Crystal, System, Theory, Remark, Activation barrier for a jump into an adjacent vacant Cu site [eV]
Cu-site Sb in amorphous Cu50Zr50, unweighted average over sites, RPBE on r2SCAN geometries, not checked against measurements; a learned potential made the glass; only 1 site gave a value; sites were chosen for an easy hop of the host's atom, 1.79